Q: What does r2SCAN+rVV10 give for a C atom (bonded to 2 H and 2 C; one of 2 alike) of intact adsorbed BuOH on bare Mo(110) slab (adsorption density 0.89 nm⁻²)?
A: The bond length C-H is 1.10 Å, the bond length C-C is 1.52 Å and the height above the adsorbate-free surface's top heavy atom is 3.7 Å.